First-principles data

Within TASK, an O vacancy near the a-Al₂O₃/monolayer-WSe₂ interface (4.8 Å from interface 1 in a-Al₂O₃, coordinated by 3 Al) (remark: one site in one model; a metastable level in HSE06; the same calculation in HSE06 missed its lab check) is found to have an E(+1/0) − Ev, 1L-WSe₂ of 0.30 eV.